DFT results

At the rev-vdW-DF2 level, the omega-phase Ti(10$\bar{1}$0) surface (film thickness 18.5 Å) (remark: doubtful: it includes the strain energy of another functional's geometry) shows an E$_{surf}$ of 2.6 J m-2. In experiments on Ti (phase not stated), the mean surface energy is 1.69 J/m² (at the melting point).
According to PBEsol, a N substitutional on O (site 1 of 2) in ordered Ge$_{0.5}$Si$_{0.5}$O$_{2}$ (C222$_{1}$, orthorhombic) (1 out of 16) has a substitutional energy of 5.0 eV.
According to HSE06@PBE, the corundum-type Ga$_{2}$O$_{3}$(0001) surface (film thickness 4.5 Å) has an electron affinity χ of 3.4 eV. As measured, Ga2O3 (C2/m) has an electron affinity of 4 eV (approximate).
At the r2SCAN+rVV10 level, TaNbW2SSe7 (Pm) (remark: doubtful: it includes the strain energy of another functional's geometry) shows an alloy formation enthalpy from the Pm parent compounds Nb$_{2}$W$_{2}$SSe$_{7}$ and Ta$_{2}$W$_{2}$SSe$_{7}$ of -0.810 meV per atom.
According to PBEsol, an In substitutional on Si (site 2 of 2) in ordered Sn$_{0.25}$Si$_{0.75}$O$_{2}$ (C2, monoclinic) (1 out of 6) has a substitutional energy of 7.2 eV.
At the LDA level, the bcc Fe(111) surface (Im$\bar{3}$m, cubic) (film thickness 9.8 Å) shows a net magnetic moment μ of 2.4 μB/atom.
At the r2SCAN+rVV10 level, ordered CoAgSi$_{0.5}$Ge$_{1.5}$ (Pm, monoclinic) shows a DOS within ~0.4 eV of E$_{F}$ of 0.407 states/eV per atom.
At the PET-OMAD-S+D3(BJ) (machine-learned potential) level, a two-dimensional crystal of ZnSnBr$_{6}$ (R3, rhombohedral) (1-layer slab) shows a cleavage energy E$_{cl}$ of 0.3 J m-2.